Relaxed structures from a DFT study of Pb on Si's site at the perfect 60° dislocation in Si (Fd-3m)

They can include metastable forms and reference structures, such as a clean host or a free molecule. Learned potentials proposed many of the starting structures, and made any amorphous part.

The defect in the dipole's cell (PbSi575), relaxed in r2SCAN:
576
Lattice="18.2425 -18.9558 -1.0481 21.6862 18.9558 0.6063 0 0 15.3992" pbc="T T T"
Si 23.795 -0.445 -0.173
Si 25.933 0.382 -0.178
Si 17.625 -2.764 -0.059
Si 19.826 -16.2 0.006
Si 22.111 -15.402 0.02
Si 15.476 -3.599 0.007
Si 22.09 -3.582 -0.03
Si 24.295 -2.773 -0.007
Si 15.488 -15.435 0.062
Si 15.636 -13.084 0.131
Si 22.274 -13.034 0.07
Si 17.841 -12.253 0.086
Si 24.548 -12.272 0.111
Si 17.886 -9.896 0.105
Si 24.593 -9.878 0.109
Si 20.096 -9.094 0.081
Si 13.499 -6.834 0.143
Si 20.04 -6.733 0.051
Si 26.841 -6.652 0.125
Si 15.641 -5.952 0.087
Si 22.25 -5.942 0.051
Si 29.093 -3.308 0.146
Si 11.3 -3.177 0.141
Si 13.539 -9.154 0.173
Si 26.849 -9.077 0.169
Si 29.095 -5.761 0.189
Si 11.34 -9.884 0.338
Si 10.893 -0.929 0.331
Si 31.54 -2.64 0.352
Si 9.129 -6.137 0.48
Si 38.798 -0.426 0.508
Si 32.249 -0.338 0.452
Si 34.518 0.394 0.514
Si 6.913 -6.779 0.601
Si 9.144 -3.853 0.586
Si 34.957 2.729 0.724
Si 4.99 -2.744 0.753
Si 30.811 3.827 0.91
Si 33.018 6.763 0.875
Si 5.437 -0.41 0.966
Si 7.711 0.311 1.037
Si 1.147 0.414 0.97
Si 30.801 6.117 0.999
Si 8.402 2.62 1.132
Si 28.598 9.871 1.136
Si 29.066 0.876 1.168
Si 10.841 3.289 1.342
Si 10.841 5.743 1.297
Si 13.087 9.06 1.316
Si 26.385 9.172 1.323
Si 24.299 13.074 1.346
Si 17.674 5.91 1.434
Si 24.296 5.929 1.387
Si 13.094 6.634 1.361
Si 19.886 6.708 1.432
Si 26.422 6.86 1.357
Si 19.836 9.071 1.4
Si 15.343 9.861 1.374
Si 22.046 9.877 1.375
Si 22.095 12.238 1.393
Si 15.39 12.255 1.371
Si 17.664 13.019 1.411
Si 24.456 15.424 1.415
Si 15.618 2.723 1.497
Si 28.709 3.099 1.474
Si 17.824 3.545 1.518
Si 24.419 3.57 1.499
Si 17.831 15.387 1.46
Si 20.117 16.187 1.473
Si 22.275 2.741 1.564
Si 13.974 -0.459 1.675
Si 20.533 -0.42 1.733
Si 16.112 0.386 1.665
Si 22.709 0.398 1.742
Si 27.184 -0.31 1.767
Si 18.762 -15.399 1.942
Si 18.752 -3.573 1.883
Si 25.537 -3.512 1.949
Si 14.375 -2.809 1.927
Si 20.935 -2.768 1.873
Si 16.527 -16.239 1.966
Si 18.93 -13.039 1.999
Si 21.168 -12.24 1.996
Si 21.218 -9.873 2.006
Si 16.794 -9.101 2.036
Si 23.456 -9.086 2.024
Si 16.735 -6.748 2.012
Si 23.416 -6.708 1.988
Si 18.919 -5.933 1.969
Si 25.65 -5.893 2.027
Si 12.363 -3.908 2.045
Si 27.779 -2.622 2.007
Si 14.576 -12.265 2.064
Si 14.611 -9.928 2.094
Si 27.974 -9.923 2.113
Si 30.229 -6.621 2.138
Si 12.435 -6.191 2.12
Si 32.519 -5.884 2.246
Si 10.236 -9.164 2.301
Si 32.641 -3.498 2.284
Si 34.988 -2.764 2.346
Si 31.19 0.688 2.276
Si 10.229 -6.863 2.364
Si 35.509 -0.434 2.437
Si 8.125 -2.949 2.546
Si 37.777 0.38 2.453
Si 5.863 -5.958 2.55
Si 5.938 -3.633 2.647
Si 33.978 3.606 2.674
Si 10.846 -0.898 2.776
Si 31.782 2.917 2.764
Si 34.056 5.939 2.77
Si 2.192 -0.396 2.895
Si 4.48 0.407 2.934
Si 8.569 -0.668 2.958
Si 4.957 2.743 2.992
Si 29.717 6.828 2.973
Si 29.696 9.131 3.032
Si 7.301 3.465 3.059
Si 7.421 5.856 3.093
Si 27.552 6.047 3.238
Si 9.709 6.598 3.198
Si 11.962 9.901 3.222
Si 25.297 9.963 3.237
Si 12.147 2.624 3.323
Si 14.285 5.876 3.307
Si 16.519 6.69 3.346
Si 23.192 6.724 3.315
Si 16.481 9.07 3.309
Si 23.135 9.082 3.294
Si 18.72 9.858 3.325
Si 18.773 12.227 3.334
Si 25.338 12.283 3.264
Si 21.013 13.029 3.329
Si 25.555 2.787 3.424
Si 14.393 3.493 3.386
Si 27.641 3.718 3.417
Si 21.005 5.915 3.364
Si 21.19 15.389 3.387
Si 23.432 16.223 3.369
Si 12.689 0.305 3.503
Si 18.975 2.744 3.471
Si 21.151 3.555 3.462
Si 17.218 -0.427 3.633
Si 19.38 0.398 3.628
Si 23.924 -0.396 3.689
Si 26.093 0.48 3.694
Si 22.106 -3.558 3.819
Si 17.632 -2.77 3.798
Si 24.322 -2.744 3.843
Si 19.83 -16.195 3.855
Si 15.481 -15.434 3.902
Si 22.11 -15.393 3.868
Si 22.274 -13.028 3.919
Si 17.842 -12.252 3.933
Si 20.101 -9.087 3.93
Si 20.049 -6.722 3.898
Si 15.638 -5.959 3.942
Si 22.261 -5.926 3.899
Si 15.486 -3.604 3.852
Si 11.221 -3 3.855
Si 15.634 -13.079 3.969
Si 24.547 -12.267 3.959
Si 17.889 -9.892 3.954
Si 24.593 -9.875 3.958
Si 26.849 -9.078 4.018
Si 13.511 -6.875 4.047
Si 26.839 -6.654 3.974
Si 29.089 -5.765 4.035
Si 29.08 -3.316 3.987
Si 13.542 -9.185 4.051
Si 11.336 -9.908 4.193
Si 31.508 -2.645 4.192
Si 32.078 -0.312 4.216
Si 9.136 -6.097 4.316
Si 34.418 0.406 4.328
Si 6.922 -6.755 4.442
Si 9.135 -3.798 4.409
Si 38.812 -0.432 4.364
Si 5.014 -2.744 4.62
Si 34.944 2.73 4.564
Si 33.016 6.738 4.732
Si 1.138 0.422 4.814
Si 30.806 3.775 4.76
Si 5.537 -0.42 4.857
Si 30.802 6.075 4.856
Si 7.881 0.29 4.975
Si 8.434 2.626 4.993
Si 28.599 9.892 4.98
Si 26.423 6.862 5.126
Si 26.391 9.174 5.123
Si 10.855 3.297 5.2
Si 10.847 5.747 5.151
Si 24.297 5.941 5.238
Si 13.097 6.636 5.212
Si 13.088 9.06 5.167
Si 15.344 9.858 5.226
Si 22.046 9.877 5.227
Si 15.392 12.25 5.225
Si 22.096 12.239 5.246
Si 24.303 13.077 5.213
Si 15.603 2.723 5.346
Si 28.723 2.979 5.348
Si 24.444 3.585 5.334
Si 17.672 5.907 5.285
Si 19.885 6.706 5.285
Si 19.834 9.071 5.253
Si 17.666 13.014 5.262
Si 17.836 15.379 5.311
Si 24.47 15.428 5.282
Si 20.118 16.184 5.321
Si 22.296 2.751 5.39
Si 17.815 3.539 5.372
Si 13.841 -0.505 5.498
Si 16.007 0.375 5.5
Si 20.549 -0.416 5.562
Si 22.713 0.408 5.556
Si 18.76 -3.573 5.735
Si 20.942 -2.763 5.722
Si 27.25 -0.321 5.689
Si 16.527 -16.235 5.807
Si 18.763 -15.401 5.791
Si 18.928 -13.041 5.85
Si 21.168 -12.24 5.847
Si 23.416 -6.706 5.839
Si 18.929 -5.931 5.819
Si 12.291 -3.74 5.809
Si 25.54 -3.509 5.802
Si 14.377 -2.813 5.764
Si 14.597 -12.276 5.919
Si 21.218 -9.872 5.856
Si 16.801 -9.096 5.886
Si 23.456 -9.086 5.874
Si 16.746 -6.742 5.862
Si 12.386 -6.065 5.936
Si 25.651 -5.892 5.879
Si 27.788 -2.641 5.865
Si 14.63 -9.951 5.952
Si 27.975 -9.918 5.963
Si 30.229 -6.615 5.987
Si 10.24 -9.146 6.141
Si 32.519 -5.874 6.091
Si 32.641 -3.483 6.125
Si 10.22 -6.843 6.203
Si 34.989 -2.759 6.188
Si 35.474 -0.423 6.247
Si 31.377 0.654 6.225
Si 37.761 0.384 6.284
Si 5.881 -5.956 6.404
Si 8.186 -2.95 6.418
Si 29.098 0.878 6.417
Si 5.982 -3.626 6.51
Si 34.009 3.621 6.529
Si 31.821 2.938 6.626
Si 34.077 5.948 6.625
Si 2.17 -0.386 6.726
Si 4.441 0.421 6.745
Si 4.955 2.75 6.835
Si 29.709 6.847 6.807
Si 8.77 -0.726 6.915
Si 7.301 3.481 6.9
Si 7.42 5.867 6.939
Si 29.701 9.148 6.871
Si 9.709 6.605 7.047
Si 27.57 3.901 7.13
Si 27.501 6.183 7.055
Si 23.141 9.084 7.144
Si 11.963 9.906 7.072
Si 25.325 9.914 7.082
Si 25.36 12.253 7.112
Si 12.146 2.592 7.181
Si 14.384 3.483 7.238
Si 14.28 5.868 7.159
Si 21.014 5.914 7.214
Si 16.515 6.686 7.196
Si 23.199 6.73 7.169
Si 16.478 9.066 7.159
Si 18.715 9.857 7.175
Si 18.768 12.224 7.185
Si 21.007 13.026 7.179
Si 21.181 15.387 7.236
Si 23.414 16.237 7.211
Si 18.991 2.746 7.314
Si 25.561 2.795 7.261
Si 21.176 3.553 7.304
Si 17.219 -0.42 7.447
Si 12.751 0.278 7.425
Si 23.824 -0.401 7.525
Si 19.395 0.399 7.457
Si 25.964 0.445 7.516
Si 17.626 -2.762 7.64
Si 19.828 -16.198 7.709
Si 22.113 -15.4 7.721
Si 15.477 -3.598 7.706
Si 22.106 -3.56 7.669
Si 24.314 -2.739 7.69
Si 15.502 -15.433 7.756
Si 15.641 -13.081 7.83
Si 22.276 -13.032 7.77
Si 24.549 -12.27 7.811
Si 17.846 -12.249 7.785
Si 17.892 -9.89 7.804
Si 24.595 -9.875 7.809
Si 20.102 -9.085 7.781
Si 13.499 -6.833 7.842
Si 20.049 -6.723 7.751
Si 26.843 -6.649 7.825
Si 15.641 -5.951 7.785
Si 22.26 -5.926 7.75
Si 29.096 -3.304 7.844
Si 11.298 -3.18 7.841
Si 13.541 -9.151 7.871
Si 26.85 -9.075 7.869
Si 29.096 -5.758 7.888
Si 11.342 -9.881 8.037
Si 31.54 -2.634 8.05
Si 10.892 -0.932 8.029
Si 32.237 -0.326 8.144
Si 9.127 -6.142 8.178
Si 38.801 -0.426 8.21
Si 34.514 0.396 8.211
Si 6.912 -6.782 8.299
Si 9.143 -3.856 8.284
Si 34.975 2.73 8.411
Si 4.99 -2.742 8.451
Si 30.803 3.843 8.584
Si 33.029 6.77 8.573
Si 5.437 -0.408 8.666
Si 7.711 0.311 8.736
Si 1.149 0.416 8.672
Si 30.814 6.128 8.691
Si 8.401 2.62 8.832
Si 28.596 9.868 8.835
Si 29.052 0.918 8.859
Si 28.643 3.169 9.013
Si 10.84 3.289 9.042
Si 10.841 5.743 8.996
Si 26.437 6.821 9.037
Si 13.087 9.06 9.016
Si 26.396 9.141 9.004
Si 24.296 13.084 9.037
Si 17.674 5.911 9.132
Si 24.296 5.936 9.096
Si 13.093 6.634 9.06
Si 19.886 6.71 9.13
Si 19.834 9.073 9.098
Si 15.343 9.86 9.075
Si 22.045 9.877 9.074
Si 22.095 12.238 9.092
Si 15.39 12.254 9.072
Si 17.664 13.019 9.112
Si 24.454 15.432 9.11
Si 15.612 2.723 9.193
Si 22.304 2.747 9.245
Si 17.817 3.545 9.211
Si 24.455 3.583 9.182
Si 17.832 15.387 9.161
Si 20.118 16.188 9.173
Si 13.973 -0.459 9.373
Si 20.537 -0.414 9.43
Si 16.111 0.387 9.363
Si 22.713 0.405 9.44
Si 27.19 -0.29 9.464
Si 18.761 -15.397 9.644
Si 18.755 -3.569 9.581
Si 25.544 -3.497 9.648
Si 14.375 -2.809 9.625
Si 20.939 -2.762 9.572
Si 16.526 -16.237 9.667
Si 18.93 -13.038 9.7
Si 21.169 -12.237 9.696
Si 21.22 -9.87 9.706
Si 16.798 -9.097 9.734
Si 23.458 -9.081 9.723
Si 16.738 -6.744 9.71
Si 23.42 -6.701 9.687
Si 18.922 -5.929 9.667
Si 25.654 -5.883 9.726
Si 12.363 -3.907 9.745
Si 27.786 -2.607 9.705
Si 14.581 -12.26 9.763
Si 14.615 -9.924 9.791
Si 27.974 -9.922 9.812
Si 30.229 -6.62 9.838
Si 12.435 -6.19 9.82
Si 32.519 -5.881 9.945
Si 10.237 -9.162 10
Si 32.639 -3.495 9.982
Si 34.988 -2.762 10.046
Si 31.181 0.717 9.963
Si 10.23 -6.862 10.063
Si 35.506 -0.431 10.134
Si 5.864 -5.957 10.246
Si 8.125 -2.948 10.244
Si 37.776 0.381 10.152
Si 5.938 -3.632 10.344
Si 33.996 3.617 10.348
Si 31.803 2.937 10.427
Si 10.846 -0.897 10.474
Si 34.063 5.947 10.468
Si 2.193 -0.395 10.596
Si 4.481 0.407 10.635
Si 8.569 -0.667 10.657
Si 4.957 2.744 10.693
Si 29.719 6.829 10.665
Si 29.698 9.133 10.731
Si 7.301 3.465 10.759
Si 7.421 5.856 10.793
Si 27.555 6.047 10.942
Si 9.709 6.598 10.898
Si 11.962 9.902 10.922
Si 25.294 9.97 10.902
Si 25.337 12.288 10.946
Si 12.148 2.624 11.022
Si 27.644 3.715 11.03
Si 14.285 5.876 11.006
Si 16.519 6.691 11.045
Si 23.191 6.724 11.022
Si 16.482 9.07 11.009
Si 23.135 9.083 10.992
Si 18.72 9.858 11.024
Si 18.773 12.227 11.034
Si 21.013 13.029 11.028
Si 25.555 2.79 11.125
Si 14.393 3.494 11.085
Si 21.147 3.558 11.136
Si 21.003 5.918 11.062
Si 21.19 15.389 11.087
Si 23.433 16.224 11.068
Si 12.69 0.306 11.202
Si 18.972 2.745 11.155
Si 17.218 -0.426 11.331
Si 19.38 0.399 11.324
Si 23.922 -0.393 11.389
Si 26.09 0.483 11.391
Si 22.107 -3.558 11.518
Si 17.633 -2.769 11.496
Si 24.322 -2.742 11.543
Si 19.826 -16.196 11.557
Si 15.47 -15.433 11.6
Si 22.107 -15.394 11.569
Si 22.273 -13.029 11.618
Si 17.841 -12.252 11.633
Si 20.1 -9.087 11.629
Si 20.048 -6.722 11.597
Si 15.64 -5.957 11.64
Si 22.261 -5.925 11.598
Si 15.487 -3.602 11.551
Si 11.222 -2.997 11.554
Si 15.631 -13.078 11.669
Si 24.546 -12.267 11.658
Si 17.888 -9.892 11.653
Si 24.593 -9.875 11.656
Si 13.546 -9.183 11.749
Si 26.848 -9.077 11.717
Si 13.513 -6.872 11.746
Si 26.838 -6.653 11.672
Si 29.089 -5.763 11.733
Si 29.079 -3.313 11.685
Si 11.341 -9.904 11.891
Si 31.506 -2.64 11.889
Si 32.067 -0.304 11.903
Si 9.138 -6.093 12.016
Si 34.41 0.41 12.021
Si 6.923 -6.752 12.139
Si 9.136 -3.794 12.108
Si 38.811 -0.432 12.063
Si 5.016 -2.745 12.319
Si 34.927 2.735 12.258
Si 30.865 3.772 12.428
Si 33.015 6.74 12.432
Si 1.137 0.42 12.514
Si 30.8 6.074 12.549
Si 5.538 -0.421 12.557
Si 7.881 0.29 12.674
Si 8.435 2.626 12.693
Si 28.599 9.896 12.678
Si 28.827 2.843 12.831
Si 26.399 6.914 12.79
Si 26.376 9.213 12.797
Si 10.857 3.298 12.9
Si 10.848 5.748 12.851
Si 24.296 5.934 12.946
Si 13.097 6.636 12.912
Si 13.088 9.061 12.867
Si 15.344 9.859 12.925
Si 22.048 9.878 12.925
Si 22.097 12.239 12.945
Si 15.392 12.251 12.924
Si 24.305 13.071 12.906
Si 15.608 2.725 13.043
Si 24.403 3.567 13.02
Si 17.671 5.908 12.985
Si 19.884 6.706 12.984
Si 19.836 9.071 12.951
Si 17.666 13.014 12.962
Si 17.835 15.38 13.01
Si 24.472 15.424 12.979
Si 20.118 16.184 13.021
Si 22.26 2.747 13.069
Si 17.821 3.54 13.067
Si 13.844 -0.5 13.197
Si 16.01 0.378 13.199
Si 20.544 -0.42 13.259
Si 22.707 0.404 13.256
Si 18.756 -3.576 13.434
Si 20.938 -2.768 13.421
Si 27.236 -0.332 13.388
Si 16.512 -16.234 13.508
Si 18.753 -15.403 13.491
Si 18.925 -13.043 13.55
Si 21.165 -12.243 13.546
Si 23.412 -6.712 13.538
Si 18.927 -5.935 13.518
Si 12.297 -3.729 13.508
Si 25.533 -3.518 13.501
Si 14.383 -2.806 13.463
Si 14.59 -12.28 13.62
Si 21.215 -9.876 13.556
Si 16.798 -9.099 13.585
Si 23.454 -9.09 13.573
Si 16.743 -6.745 13.561
Si 12.397 -6.051 13.636
Si 25.647 -5.899 13.577
Si 27.781 -2.649 13.565
Si 14.626 -9.953 13.652
Si 27.975 -9.917 13.662
Si 30.228 -6.614 13.686
Si 10.263 -9.117 13.839
Si 32.518 -5.872 13.789
Si 32.639 -3.481 13.822
Si 10.233 -6.82 13.903
Si 34.987 -2.757 13.887
Si 35.468 -0.42 13.942
Si 31.384 0.631 13.93
Si 37.756 0.384 13.981
Si 5.882 -5.956 14.103
Si 8.187 -2.949 14.118
Si 29.108 0.843 14.098
Si 5.983 -3.626 14.21
Si 33.995 3.615 14.235
Si 31.807 2.922 14.332
Si 34.069 5.943 14.327
Si 2.171 -0.391 14.426
Si 4.441 0.418 14.445
Si 4.954 2.749 14.534
Si 29.747 6.896 14.506
Si 8.771 -0.725 14.615
Si 7.301 3.48 14.599
Si 7.419 5.866 14.638
Si 29.731 9.188 14.569
Si 27.504 6.45 14.742
Si 9.709 6.605 14.746
Pb 27.544 3.944 14.774
Si 23.141 9.086 14.843
Si 11.963 9.907 14.771
Si 25.322 9.919 14.781
Si 25.36 12.255 14.811
Si 12.151 2.593 14.881
Si 14.39 3.483 14.938
Si 14.282 5.869 14.859
Si 21.011 5.912 14.914
Si 16.516 6.686 14.896
Si 23.194 6.731 14.868
Si 16.479 9.066 14.859
Si 18.717 9.856 14.875
Si 18.77 12.223 14.885
Si 21.009 13.026 14.878
Si 21.182 15.386 14.935
Si 23.417 16.228 14.911
Si 18.988 2.745 15.014
Si 25.36 2.669 14.967
Si 21.171 3.551 15.004
Si 17.218 -0.421 15.147
Si 12.753 0.28 15.126
Si 19.394 0.397 15.157
